Simulation summary

crystal; space group; case; theory; remark; result
the reaction Al(CH3CH(CH2)CH3)3Br* + ZrBr3* → Al(CH3CH(CH2)CH3)2Br* + Zr(CH3CH(CH2)CH3)Br3* on Al-terminated D023-ZrAl3(110); -; -; harmonic transition-state theory on rev-vdW-DF2; this method missed its lab check on barriers; "log10 of the forward rate constant in s⁻¹ (200 °C, per site at unit coverages) 4.9; log10 of the forward rate constant in s⁻¹ (300 °C, per site at unit coverages) 6.2; log10 of the forward rate constant in s⁻¹ (400 °C, per site at unit coverages) 7.1; log10 of the backward rate constant in s⁻¹ (300 °C, per site at unit coverages) -0.9"
methyl-capped low-cristobalite SiO₂(101) with 2.4 trimethylsiloxyl groups and 2.4 OH per nm²; -; etch step (*O)Si(CH3)3 + HF(g) + MeOH(g) → (*O)SiF(CH3)2 + CH3OH(g) + CH4(g) (HF replacing CH3, with MeOH as the proton's relay), A = 1.63 nm² per surface cell; rev-vdW-DF2//r2SCAN+rVV10; not checked against measurements; "co-adsorption energy of both molecules before reaction (negative if bound) -1.27 eV; reaction energy (from the separated reactants to the separated products) -1.73 eV; reaction energy (from the separated reactants to the separated products, at the best site found) -1.96 eV; reaction energy (from the separated reactants to the adsorbed products, before desorption) -2.60 eV"
Si; -; Cr–Ga complex (Crᵢ–Ga_{Si}), charge +1, spin 2, about Cs symmetry, nucleus: Si with 4 Si at 2.33 to 2.42 Å and 1 Cr at 2.52 Å, 2.52 Å from the atom with the most spin, mean of 2 alike; DD-PBE0 on HSE06 geometries; -; net spin on the atom (in its Voronoi cell) 0.073 electrons
amorphous In-Ga-Zn oxide (In:Ga:Zn = 3:2:1); -; "In atom (bonded to 6 O; 3.66 Å from the defect) at an O vacancy holding one H (charge -1; as H on metal; the missing O was bonded to 1 In, 2 Ga and 1 Zn; nearest metals Ga at 1.8 Å, In at 1.9 Å, Ga at 2.3 Å, Zn at 2.3 Å and Ga at 3.5 Å)"; HSE06 on r2SCAN geometries; "such values missed their lab check, which had only other elements; a learned potential made the glass; metals trap two of the electrons, and in HSE06 such forms are almost never as stable as charge +1"; quadrupole coupling C_Q of ¹¹⁵In -124 MHz
(0001) surface of β-Si₃N₄ bearing 6.0 NH₂ and 6.0 NH per square nanometer; -; "band of the Si-N stretch of NH2 bonded to Si (mixed with the motion of the slab's own bonds; 5 modes per cell) at the reacting site before the step N-H* + Hf(NMe2)4 → N-Hf(NMe2)3* + HNMe2, A_cell = 1.5 nm²"; r2SCAN+rVV10; such values missed their lab check in r2SCAN+rVV10; "harmonic wavenumber of the band's lowest mode 824 cm-1; harmonic wavenumber of the band's highest mode 848 cm-1; harmonic wavenumber (as seen by a field normal to the surface) 848 cm-1; harmonic wavenumber (as seen by a field parallel to the surface) 831 cm-1"
corundum (Al₂O₃); -; Mo at the Al position (MoAl), net magnetization 2 μB (q = +1), 3 μB (q = 0); HISS; such values missed their lab check; "emission width at 0 K (electron capture at charge +1) 0.79 eV; emission width at 0 K (hole capture at charge 0) 0.77 eV"
reaction HfCp2Cl* → HfCpCl* + (Cp)* on Si-terminated HfSi(210) (axes b < c < a); -; -; r2SCAN+rVV10//rev-vdW-DF2; the same calculation in rev-vdW-DF2 missed its lab check; activation barrier from the adsorbed reactant 0.37 eV
Ni₃Si; Pm3̄m, cubic; solute Ti atoms, Δμi ≤ 0 and vacancy E_f ≥ 0 as the only bounds on the rich limits, no limits from other compounds; optB86b-vdW on r2SCAN geometries; not checked against measurements; "equilibrium activation energy of diffusion as an interstitial, from its most stable site (Ni-rich) 5.89 eV; equilibrium activation energy of diffusion as an interstitial, from its most stable site (Si-rich) 4.84 eV"